Calculated properties

Q: What does r²SCAN give for Co incorporated on the Hf sublattice in monoclinic hafnia (P21/c, no. 14) (net spin 2 μB at charge +1 and 3 μB at charge 0, in a metastable form at charge 0) (remark: the same atoms are lower as another defect; the spin is unsure; a lower electronic state was found; such energies were too low in their lab check)?
A: The vertical emission energy if radiative (electron capture at charge +1) is 3.08 eV.